SCAN gives F6 K1 Ti1 Tl1 [No. 156] an energy of mixing from K2TiF6 and Tl2TiF6 in the P-3m1 structure of 5.812 meV/atom.